{"formula": "LaRh2Ge2", "sg": "I4/mmm", "xc": "PBEsol", "ρ0λ along c [10⁻¹⁶ Ω m²]": 10.11}
{"formula": "In4GaP3Sb2", "sg": "R3m", "case": "(0001) in-plane biaxial strain of +1.5%, no out-of-plane cell relaxation", "xc": "PBEsol", "elastic strain energy [meV/atom]": 4.685, "half-trace of the in-plane stress tensor (compression negative) [GPa]": 1.781}
{"formula": "hcp Pt", "xc": "r²SCAN", "mean density of states in a window of roughly ±0.2 eV centred on EF [states/eV per atom]": 1.731, "mean magnitude of the group velocity on the Fermi surface [10⁵ m/s]": 4.044}
{"formula": "CoPdSi2 (cobalt palladium silicide)", "sg": "P21", "case": "(001) biaxial strain, ε = +0.8%", "xc": "PBE", "unit cell dimension a [Å]": 4.677, "length of lattice vector b [Å]": 4.701, "length of lattice vector c [Å]": 4.608, "density ρ [g/cm³]": 7.266, "average nearest-neighbor distance [Å]": 2.400, "minimum distance from Co to its nearest neighbors [Å]": 2.368}
{"formula": "Pb6S5Se", "sg": "C2/m", "case": "(001) biaxial strain, ε = +1.5%", "xc": "r²SCAN", "elastic strain energy [meV/atom]": 3.441, "half-trace of the in-plane stress tensor (compression negative) [GPa]": 1.371}
{"formula": "Si2GeC", "sg": "Cm", "case": "at 4 gigapascals", "xc": "PBE+D3", "V/N [Å^3/atom]": 14.7}
{"formula": "rutile PtO2", "sg": "P42/mnm", "xc": "PBE", "mean density of states in a window of roughly ±0.2 eV centred on EF [states/eV per atom]": 0.537}
{"formula": "Al3As2Sb", "sg": "Cm", "xc": "LDA", "remark": "doubtful: it includes the strain energy of another functional's geometry", "ΔEf [eV/atom]": -0.32}
{"formula": "InGaAlN3 (indium gallium aluminum nitride)", "sg": "P3m1", "xc": "r²SCAN", "calculated smallest valence-to-conduction band gap at the same k-point [eV]": 1.188}
{"formula": "B1 ZrN", "case": "(001) biaxial strain, ε = +1.2%", "xc": "r²SCAN", "remark": "without LO-TO splitting", "highest Γ-point phonon frequency [cm^-1]": 498}
{"formula": "MgZnAs2O7", "sg": "C2", "case": "C2 ordered phase, 33% dissimilar pairs", "xc": "SevenNet-0+D3(BJ) (machine-learned potential)", "Hill shear modulus [GPa]": 41.79, "Young's modulus (Voigt–Reuss–Hill average) [GPa]": 111.4, "frequency of the highest optical mode at Γ in the computed cell [cm^-1]": 903.9, "isotropic Poisson ratio (VRH)": 0.333, "vL (polycrystal) [km/s]": 6.146, "polycrystalline shear wave velocity [km/s]": 3.076}
{"formula": "WMoC2 (tungsten molybdenum carbide)", "sg": "Pmm2", "case": "[100], [010] shear strain component = +3.38%", "xc": "PBEsol", "mean density of states in a window of roughly ±0.2 eV centred on EF [states/eV per atom]": 0.190, "mean magnitude of the group velocity on the Fermi surface [10⁵ m/s]": 5.051, "elastic strain energy [meV/atom]": 10.93, "shear component of the stress tensor [GPa]": 10.05}
{"formula": "Si8CGe7", "sg": "C2", "case": "(001) biaxial strain, ε = -0.75%", "xc": "GFN1-xTB (tight binding)", "calculated smallest valence-to-conduction band gap at the same k-point [eV]": 0.262}
{"formula": "W-Ni compound W3Ni", "sg": "Pm-3m", "xc": "PW91", "mean density of states in a window of roughly ±0.2 eV centred on EF [states/eV per atom]": 0.767, "mean magnitude of the group velocity on the Fermi surface [10⁵ m/s]": 5.500}
{"formula": "PbCdSn2S4 (lead cadmium tin sulfide)", "sg": "C2/m", "xc": "MACE-MPA-0 (machine-learned potential)", "V/N [Å^3/atom]": 25.3}
{"formula": "GaAlSe3 (gallium aluminum selenide)", "sg": "Cm", "xc": "PBEsol", "direction-averaged hole mass mh (harmonic mean) [m_e]": 0.732}